Simulation summary

NaGaBr₄ (sodium tetrabromogallate) in Pnma, orthorhombic, (0 1 1) surface, top layer Br, then Br and Br, from the bulk band edges by HSE06 hybrid DFT -> ionisation energy 7.81 eV
PdSe₂ (palladium diselenide) in P2₁/c, monoclinic, Se vacancy (V_Se), in the growth that favours it most by r²SCAN+rVV10 with HSE06 band edges -> defect formation energy at the valence band maximum (q = +1) 2.32 eV, defect formation energy at the valence band maximum (q = 0) 1.94 eV, defect formation energy at the valence band maximum (q = -1) 2.68 eV, defect formation energy at the valence band maximum (q = -2) 3.68 eV, defect formation energy at the valence band maximum (q = -3) 5.16 eV